At the rev-vdW-DF2 level, LaPd2Sb2 (P4/nmm) shows an electronic DOS in a window of about ±0.2 eV centered on the Fermi energy of 0.356 states/eV per atom.
At the GGA-PBE level, MnP-type vanadium monoarsenide shows an electronic DOS in a window of about ±0.2 eV centered on the Fermi energy of 0.610 states/eV per atom.